DFT results

Crystal; Method; Remark; Ed (hopping, second easiest direction) [eV]
one adsorbed As atom on the bare (110) surface of InAs; rev-vdW-DF2; the same calculation in r2SCAN+rVV10 missed its lab check on barriers; 0.957
single Mo adatom on Ta(110) with 0.25 ML Bi substituted into the top layer; r2SCAN+rVV10; "not checked against measurements; the adatom is metastable, as it's lower once it enters or rearranges the surface; it may sink or react before it hops; a lower route may have been missed; the adatom is partly embedded, or the surface buckles under it; probably depends on the cell's size; the added element's arrangement is assumed"; 1.127